DFT results

crystal & case & method & remark & result \\
\hline
V_O–F complex near the a-Al2O3/β-Ga2O3(-201) interface & 6.0 Å on the β-Ga2O3 side of interface 1 & HSE06 & one site in one model; not checked against measurements & energy required to remove the F atom to a free neutral atom at fixed defect charge +1 6.28 eV; binding energy (positive if bound) relative to a free F atom (Fermi level at the VBM of β-Ga2O3) 2.69 eV; binding energy (positive if bound) relative to a free F atom (Fermi level at mid-gap of β-Ga2O3) 4.78 eV; binding energy (positive if bound) relative to a free F atom (Fermi level at the CBM of β-Ga2O3) 4.93 eV \\
an N dangling bond (backed by three Ga) with added F near the interface of Si3N4 on the polar faces of GaN & 1.0 Å into the GaN from interface 2, the N face, (000-1), of GaN against Si3N4 & HISS & one site in one model; the site was built around H, so may be tight; a lower structure may be missing; a nearby site is lower; a lower state of another sort isn't counted; not checked against measurements & energy required to remove the F atom to a free neutral atom at fixed defect charge 0 2.64 eV; energy gain upon attaching an isolated fluorine atom with the electron chemical potential at the VBM of GaN 2.64 eV \\
C_Si–F complex near the interface between SiO2 and the polar faces of 4H-SiC & 4H-SiC(0001) Si-face/SiO2, interface no. 1, 5.8 Å on the semiconductor side & HSE06 & one site in one model; includes a wider rearrangement of the stack; not checked against measurements & F binding energy Eb (vs. free atom, positive = bound, EF at the 4H-SiC VBM) 2.94 eV \\
V_O–F pair near the orthorhombic HfO2(100)/amorphous SiO2 heterointerface & within orthorhombic-phase HfO2 at a distance of 0.7 Å from interface 1 & HSE06 & one site in one model; a lower state of another sort isn't counted; not checked against measurements & binding energy (positive if bound) relative to a free F atom (Fermi level at the VBM of orthorhombic HfO2) 2.49 eV; binding energy (positive if bound) relative to a free F atom (Fermi level at mid-gap of orthorhombic HfO2) 5.51 eV \\
germanium dangling bond back-bonded to three O atoms with an F atom added, near the interface of GeO2 on germanium(111) & 5.9 Å from interface 2 on the amorphous GeO2 side & HSE06 & one site in one model; the site was built around H, so may be tight; a lower structure may be missing; not checked against measurements & energy required to remove the F atom to a free neutral atom at fixed defect charge 0 5.20 eV; fluorine binding energy referenced to the free atom for a Fermi level at the germanium conduction band edge (positive when bound) 5.04 eV \\
N on O's site with added F near the interface of amorphous SiO2 on amorphous InGaZnO4 (model 2) & 1.5 Å from interface 1 on the amorphous InGaZnO4 side & r2SCAN & one site in one model; the defect moves or rebonds away from this site; an unsure charge correction; its depth differs with its charge; not checked against measurements & energy required to remove the F atom to a free neutral atom at fixed defect charge +3 4.65 eV \\
interfacial N dangling bond backed by three Ga, with F added, in Al2SiO5/GaN(0001) & 1.2 Å inside GaN from interface 2, Al2SiO5/GaN on the (000-1) N face & HISS & one site in one model; the site was built around H, so may be tight; a lower structure may be missing; the passivant doesn't stay bonded at the defect; the defect moves or rebonds away from this site; its depth differs with its charge; not checked against measurements & energy required to remove the F atom to a free neutral atom at fixed defect charge -1 3.86 eV; energy released on binding a free F atom with the Fermi level in the middle of the GaN band gap 3.86 eV; F removal energy referenced to the free atom at EF = Ev + Eg of GaN (positive if bound) 5.55 eV \\
V_O with added F near the a-La2O3/a-SiO2 interface & 0.3 Å from interface 1 on the amorphous SiO2 side & HISS & one site in one model; not checked against measurements & energy required to remove the F atom to a free neutral atom at fixed defect charge +1 7.19 eV; energy required to remove the F atom to a free neutral atom at fixed defect charge 0 4.78 eV; binding energy Eb referenced to an isolated F atom, positive for a bound state, for the Fermi level at the valence band maximum of amorphous La2O3 4.01 eV; energy gain on capture of a free F atom (positive if bound), Fermi level at the centre of the a-La2O3 gap 6.69 eV \\
Si dangling-bond site (backing atoms Si, Si, O) with incorporated fluorine in the vicinity of the interface of HfSiO4 with (001)-oriented Si & 0.7 Å into the silicon from its upper (001) interface with HfSiO4 (interface 1) & r2SCAN & one site in one model; the site was built around H, so may be tight; a lower structure may be missing; not checked against measurements & energy required to remove the F atom to a free neutral atom at fixed defect charge 0 6.17 eV; binding energy relative to an isolated F atom with the Fermi level at the Si valence band maximum (positive = bound) 6.13 eV; F binding energy with respect to the isolated atom, Fermi energy at the centre of the Si band gap (positive if binding is favourable) 6.17 eV; fluorine binding energy referenced to the free atom for a Fermi level at the silicon conduction band edge (positive when bound) 6.17 eV \\
V_O with added F near the a-HfO2/a-Al2O3 interface & 5.0 Å from interface 1 on the amorphous Al2O3 side & HISS & one site in one model; includes a wider rearrangement of the stack; an unsure charge correction; not checked against measurements & energy required to remove the F atom to a free neutral atom at fixed defect charge +1 7.09 eV \\
V_O with added F near the a-Hf0.5Zr0.5O2/a-SiO2 interface & 0.3 Å from interface 1 on the amorphous Hf0.5Zr0.5O2 side & HSE06 & one site in one model; includes a wider rearrangement of the stack; its depth differs with its charge; not checked against measurements & F binding energy with EF at the conduction band edge of a-Hf0.5Zr0.5O2 (free-atom reference, positive = bound) 6.65 eV \\
V_O with added F near the a-ZrO2/a-Al2O3 interface & 0.1 Å from interface 1 on the amorphous Al2O3 side & HSE06 & one site in one model; a nearby site is lower; a lower state of another sort isn't counted; not checked against measurements & energy required to remove the F atom to a free neutral atom at fixed defect charge 0 6.42 eV \\
V_O–F complex near the a-SiO2/β-Ga2O3(-201) interface & 1.0 Å on the β-Ga2O3 side of interface 1 & HSE06 & one site in one model; not checked against measurements & energy required to remove the F atom to a free neutral atom at fixed defect charge +1 6.20 eV; energy required to remove the F atom to a free neutral atom at fixed defect charge 0 4.33 eV; binding energy (positive if bound) relative to a free F atom (Fermi level at the VBM of β-Ga2O3) 3.56 eV; binding energy (positive if bound) relative to a free F atom (Fermi level at mid-gap of β-Ga2O3) 5.66 eV; binding energy (positive if bound) relative to a free F atom (Fermi level at the CBM of β-Ga2O3) 4.33 eV \\
nitrogen dangling bond with two Si neighbours and one Ga neighbour plus an added F atom, near the interface of Si3N4 grown on the polar faces of Al0.25Ga0.75N & Al0.25Ga0.75N(0001) metal face/a-Si3N4 interface 1, 1.4 Å into the Si3N4 & r2SCAN & one site in one model; the carrier is trapped on other atoms nearby; the site was built around H, so may be tight; a lower structure may be missing; a nearby site is lower; a lower state of another sort isn't counted; not checked against measurements & energy required to remove the F atom to a free neutral atom at fixed defect charge 0 1.61 eV \\
Ga DB (N_3 back-bonds) with added F near the SiO2/GaN(1-100) interface & depth in GaN = 0.7 Å, relative to interface 2 & HSE06 & one site in one model; the site was built around H, so may be tight; a lower structure may be missing; not checked against measurements & energy required to remove the F atom to a free neutral atom at fixed defect charge 0 5.12 eV; energy gain upon attaching an isolated fluorine atom with the electron chemical potential at the VBM of GaN 2.21 eV; energy released on binding a free F atom with the Fermi level in the middle of the GaN band gap 3.82 eV; F removal energy referenced to the free atom at EF = Ev + Eg of GaN (positive if bound) 5.12 eV \\
substitutional nitrogen (N_O) with additional fluorine near the a-Al2O3/a-InGaZnO4 heterointerface & 6.5 Å from interface 1 on the amorphous InGaZnO4 side & HISS & one site in one model; includes a wider rearrangement of the stack; an unsure charge correction; its depth differs with its charge; not checked against measurements & energy required to remove the F atom to a free neutral atom at fixed defect charge +6 5.13 eV; binding energy Eb referenced to an isolated F atom, positive for a bound state, for the Fermi level at the valence band maximum of amorphous InGaZnO4 2.29 eV \\